## NaAgTiWO₆ (R3)
PBE results
elastic stiffness c13: 68.15 GPa
elastic stiffness c33: 184.3 GPa
elastic stiffness c44: 23.16 GPa
ν (Hill average): 0.384
polycrystalline P-wave velocity: 4.892 km s⁻¹
transverse elastic wave velocity in the polycrystal: 2.122 km s⁻¹

## BiSbI₆ (R3)
PBE+D3(BJ) results
elastic stiffness c13: 5.97 GPa
elastic stiffness c33: 18.70 GPa
elastic stiffness c44: 6.10 GPa
ν (Hill average): 0.254

## Ga2AlP2As (P3m1)
PBE results
elastic stiffness c13: 33.45 GPa
elastic stiffness c33: 151.0 GPa
elastic stiffness c44: 40.88 GPa

## ordered Sc₀.₅Ga₀.₂₅Al₀.₂₅N (P4/mmm)
PBEsol results
elastic stiffness c13: 133.3 GPa
elastic stiffness c33: 381.6 GPa
elastic stiffness c44: 175.8 GPa
ν (Hill average): 0.207
polycrystalline P-wave velocity: 9.372 km s⁻¹
transverse elastic wave velocity in the polycrystal: 5.697 km s⁻¹

## Fe₂PtNi₉ (P3̄m1)
PBE results
elastic stiffness c13: 115.1 GPa
elastic stiffness c33: 364.9 GPa
elastic stiffness c44: 78.48 GPa
maximum atom-resolved spin moment: 2.932 μB

## GeBiSbTe₄ (R3m)
rev-vdW-DF2 results
elastic stiffness c13: 22.61 GPa
elastic stiffness c33: 42.19 GPa
elastic stiffness c44: 28.28 GPa

## VCoNiSi3 (R3m)
PBEsol results
elastic stiffness c13: 110.2 GPa
elastic stiffness c33: 343.1 GPa
elastic stiffness c44: 82.79 GPa

## FeCoO₂ (P4/mmm)
PBEsol results
remark: not the ground state
elastic stiffness c13: 149.9 GPa
elastic stiffness c33: 291.5 GPa
elastic stiffness c44: 8.54 GPa
maximum atom-resolved spin moment: 3.697 μB
ν (Hill average): 0.461

## ordered CuIn₀.₅Ga₀.₅O₂ (P3̄m1)
PBE results
elastic stiffness c13: 95.54 GPa
elastic stiffness c33: 368.8 GPa
elastic stiffness c44: 23.65 GPa

## InGa4As5 (I-4)
PBEsol results
elastic stiffness c13: 48.47 GPa
elastic stiffness c33: 102.7 GPa
elastic stiffness c44: 49.99 GPa
ν (Hill average): 0.255
Vickers hardness H_V from an empirical formula: 5.881 GPa

## ordered Cd₀.₇₅Hg₀.₂₅S₀.₇₅Se₀.₂₅ (P3m1)
PBEsol results
elastic stiffness c13: 42.70 GPa
elastic stiffness c33: 91.27 GPa
elastic stiffness c44: 13.69 GPa
ν (Hill average): 0.373

## GeSi₁₃ (R3m)
GFN1-xTB (tight binding) results
elastic stiffness c13: 45.13 GPa
elastic stiffness c33: 159.1 GPa
elastic stiffness c44: 40.83 GPa

## ordered Sn₀.₅Ge₀.₅S₀.₅Te₀.₅ (R3m)
PBE results
elastic stiffness c13: 19.78 GPa
elastic stiffness c33: 33.17 GPa
elastic stiffness c44: 22.76 GPa
ν (Hill average): 0.237